Computed values

the oxidation of the Si–Si bond in the silicon cluster model Si(SiH₃)₂(OH)-SiH₃ by HO₂⁻ in aqueous solution (6 further explicit waters, etchant at 1 mol/L, multistep oxidation) was studied in ωB97M-V/SMD//B3LYP-D4 (remark: this method missed its lab check), where its gas-phase electronic energy component of the Gibbs free energy of activation at 25 °C equals 0.9 kJ/mol, its contribution of implicit solvation to the free energy of activation at 25 °C equals 24.6 kJ/mol, its vibrational zero-point term in the activation Gibbs energy at T = 25 °C equals 1.8 kJ/mol, its thermal enthalpy term in the activation free energy at 25 °C equals -3.1 kJ/mol and its activation entropy term −TΔS‡ at 25 °C equals 9.0 kJ/mol.
the aqueous cleavage of the Si-Si bond of Si(OH)3-SiH2OH (a cluster model of silicon) by F⁻ (3 further explicit waters, etchant at 1 mol/L, associative path) was studied in ωB97M-V/SMD//B3LYP-D4 (remark: this method missed its lab check; a lower path may exist), where its gas-phase electronic energy component of the Gibbs free energy of activation at 25 °C equals -136.6 kJ/mol, its contribution of implicit solvation to the free energy of activation at 25 °C equals 110.5 kJ/mol, its vibrational zero-point term in the activation Gibbs energy at T = 25 °C equals 17.6 kJ/mol, its thermal enthalpy term in the activation free energy at 25 °C equals -6.9 kJ/mol and its activation entropy term −TΔS‡ at 25 °C equals 70.6 kJ/mol.
Within ωB97M-V/SMD//B3LYP-D4, the aqueous Si(OH)F₂-OSiH₃ + H₂O₂ reaction (Si–O cleaved, etchant O–O bond preserved, SiO₂ cluster model) (3 further explicit waters, etchant at 1 mol/L, associative path) (remark: this method missed its lab check) is found to have a gas-phase electronic energy component of the Gibbs free energy of activation at 25 °C of 19.9 kJ/mol, a contribution of implicit solvation to the free energy of activation at 25 °C of -14.4 kJ/mol, a vibrational zero-point term in the activation Gibbs energy at T = 25 °C of 6.4 kJ/mol, a thermal enthalpy term in the activation free energy at 25 °C of -2.3 kJ/mol and an activation entropy term −TΔS‡ at 25 °C of 57.6 kJ/mol.
aqueous Si-Sn scission with HF as the etching species (SiF₃-SnH₃ cluster for SiGeSn) (3 further explicit waters, etchant at 1 mol/L, associative path) was studied in ωB97M-V/SMD//B3LYP-D4 (remark: this method missed its lab check), where its gas-phase electronic energy component of the Gibbs free energy of activation at 25 °C equals 52.2 kJ/mol, its contribution of implicit solvation to the free energy of activation at 25 °C equals -45.6 kJ/mol, its vibrational zero-point term in the activation Gibbs energy at T = 25 °C equals 2.8 kJ/mol, its thermal enthalpy term in the activation free energy at 25 °C equals 0.1 kJ/mol and its activation entropy term −TΔS‡ at 25 °C equals 50.1 kJ/mol.